{"compound": "amorphous hafnium aluminum oxynitride (Hf0.53Al0.47O1.284N0.321)", "method": "r2SCAN+rVV10", "remark": "a learned potential made the glass", "electronic dielectric constant": 4.26, "static dielectric constant": 17.3}